- a free-standing (011) film of 5 cation layers cut from polar orthorhombic (Pmn21) HfO2, indexed on a 3.4 × 5.1 × 3.8 Å cell, at -1.5% biaxial strain, bare, faces named by its polarization as cut: r2SCAN+rVV10 (remark: not checked against measurements; the film left that phase as it relaxed, and what it became depends on the search) mean Bader charge of the cations in cation layer 1 from the face the polarization points toward 2.63 e, mean Bader charge of the cations in cation layer 2 from the face the polarization points toward 2.66 e, mean Bader charge of the cations in cation layer 3 from the face the polarization points toward 2.65 e, mean Bader charge of the cations in cation layer 4 from the face the polarization points toward 2.66 e, mean Bader charge of the cations in cation layer 5 from the face the polarization points toward 2.63 e
- free-standing 4-cation-layer film of hexagonal P-3m1 La₂O₃ with (0001) faces, 2×2, 1 × (3 O → 2 N) exchanges per face per 53 Å² cell, cell for indices 3.9 × 3.9 × 6.1 Å: r2SCAN+rVV10 (remark: not checked against measurements) average Bader charge per cation in cation layer 1 from each surface, both sides averaged 1.94 e, average Bader charge per cation in cation layer 2 from each surface, both sides averaged 2.04 e
- free-standing (001) slab of antipolar orthorhombic (Pbca) ZrO₂ with 6 cation layers, hkl in the 10.1 × 5.3 × 5.1 Å cell setting, NH-for-O substitution at 2 per 53 Å² on each face: r2SCAN+rVV10 (remark: not checked against measurements) average Bader charge per cation in cation layer 1 from each surface, both sides averaged 2.54 e, average Bader charge per cation in cation layer 2 from each surface, both sides averaged 2.65 e, average Bader charge per cation in cation layer 3 from each surface, both sides averaged 2.68 e